First-principles data

Formula; Space group; System; Method; Remark; Result; observed
Ni; Fm-3m; (111) surface, 8.0 Å film; r²SCAN; doubtful: it includes the strain energy of another functional's geometry; surface formation energy 2.1 J/m2; Ni (Fm-3m): mean surface energy = 1.81 J/m² (solid-vapor, at the melting point)
HfN; P63/mmc; under +1% of biaxial strain in the (0001) plane; GGA-PBEsol; -; density of states N(E) averaged over approximately EF ± 0.4 eV 0.233 states/eV per atom; -
NbTi2CN2; Imm2; (010) face, 4.3 Å thick film; r²SCAN; -; computed band-gap energy 0.0 eV; -
half-Heusler BiPtLu; -; (110) face, 4.7 Å thick film; GGA-PBE; -; WF 3.6 eV; -